Computed values

When Ru2BSb (P21) is calculated with r²SCAN, the density of states within about 0.2 eV of the Fermi level is 0.621 states/eV per atom.

We ran PBEsol on cubic Pd1 Pt1 V6 (No. 200) and found that its formation energy is -0.31 eV per atom.